Simulation summary

We ran r2SCAN on Al-substituting Zn at the [001] symmetric tilt Σ5 (310) grain boundary in CsCl-type RuAl (substituting for Al 3.2 Å from the boundary plane, one solute atom per 0.84 nm²) (remark: not checked against measurements) and found that its segregation energy relative to a substitutional site in bulk RuAl (negative = favorable segregation) is -0.13 eV.